Computed values

We ran PET-OMat-S (machine-learned potential) on FeCuCo2Mn2Ni2 (space group P4mm) and found that its FeCoMnNi–CuCoMnNi mixing energy (P4mm endmembers as reference) is -6.693 meV atom⁻¹.